First-principles data

Crystal & Functional & Remark & Adsorption energy, with more negative values meaning stronger binding [eV] & Formation energy relative to CH$_{4}$(g) and H$_{2}$(g) [eV] \\
\hline
CH3 adsorbed on Al-terminated NiAl(100) & rev-vdW-DF2 & this method missed its lab check & -2.71 & -0.25 \\